At the DFT (r2SCAN) level, a Zn atom (bonded to 4 O; 3.68 Å from the defect) at an O vacancy holding one H (charge -1; as H on metal; the missing O was bonded to 1 In and 3 Zn; nearest metals Zn at 1.8 Å, Zn at 2.1 Å, In at 2.2 Å, Zn at 2.4 Å and Zn at 3.3 Å) in amorphous In-Zn oxide (In:Zn = 1:1) (remark: such values missed their lab check; a learned potential made the glass; it may ionize in a larger cell; metals trap two of the electrons, and in HSE06 such forms are almost never as stable as charge +1) shows a ⁶⁷Zn quadrupole coupling C_Q (eQV_zz/h) of -14.2 MHz and a ηQ of 0.64.
At the r²SCAN with semicore states level, a Zn atom (bonded to 5 O at 1.95 to 2.29 Å) in amorphous In-Ga-Zn-O (In:Ga:Zn = 5:1:6) (defect-free, quenched sample 3) (remark: such values missed their lab check; a learned potential made the glass) shows a ⁶⁷Zn quadrupole coupling C_Q (eQV_zz/h) of 22.2 MHz.